DFT results

Compound & Symmetry & System & Theory & Remark & Result \\
\hline
Y5ScN6 & C2/m, no. 12 & substitutional Mg impurity at the Sc site, optimal growth conditions for forming the defect & r2SCAN with HSE06 band edges & - & formation energy with Fermi level in mid gap 0.94 eV \\
Pb5Zr4TiO15 & Cm, no. 8 & substitutional Yb impurity at the Pb site, 2a (-0.0, 0, 0.41) & r2SCAN with HSE06 band edges & - & unpaired electrons (charge +1) 1; unpaired electrons (charge 0) 0.00; unpaired electrons (charge -1) 1; unpaired electrons (charge -2) 2 \\
1T-Ta2CS2 & - & - & r2SCAN+rVV10 & - & volume 16.0 Å³ per atom \\
Sr2TaN3 & Cmc21, no. 36 & substitutional W impurity at the Ta site & r2SCAN with HSE06 band edges & further charges may be stable & emission width at 300 K (hole capture at charge 0) 0.60 eV \\